A (10-11)-oriented surface of NbVGeC [P-3m1, no. 164] was studied in r²SCAN, where its specific surface energy equals 2.01 J m⁻².
orthorhombic distrontium germanide was studied in HSE, where its calculated bandgap energy equals 0.80 eV.
Within r²SCAN, Lu3Cu4Si4 [Immm] is found to have a mean interband contribution to Im ε between 800 and 2500 nm of 19.6, a mean absorption cross section per unit volume of a small sphere in water at wavelengths from 700 to 1350 nm of 5.2 μm² per μm³ and a mean absorption cross section per unit volume of a small sphere in water at wavelengths from 400 to 700 nm of 11.6 μm² per μm³.
Within r2SCAN+D4, for the best-conducting or the mean polarisation, 1T-TiTe2 [P-3m1] (remark: above a zero of ε1 at 0.47 eV that is too damped to count) is found to have a lowest plasmon energy for the electric field along the most conductive direction or averaged over directions of 17.64 eV.
Al2(CN2)3 [R-3c, no. 167] was studied in r²SCAN, where its ρ equals 2.47 g/cm^3, its signed distance to the hull of all other phases (positive above) equals 70 meV atom⁻¹ and its E_coh equals 5.87 eV/atom.
Mn3Si [I4/mmm] (double counting: fixed, bands: r2scan, kelvin: 600, wavelength: 5000) was studied in r2SCAN+DMFT at 600 K with a fixed double counting, paramagnetic, from the conductivity under 0.5 eV, where its effective plasma frequency ωp from the DMFT optical spectral weight below 0.5 eV equals 4.32 eV.
A (100)-oriented surface of MgGa2Te4 (magnesium gallium telluride) [I-4, no. 82] was studied in r²SCAN, where its specific surface energy equals 0.42 J m⁻².
Sc3NiSi3 (scandium nickel silicide) [C2/m, no. 12] was studied in r²SCAN, where its compression modulus equals 119 GPa.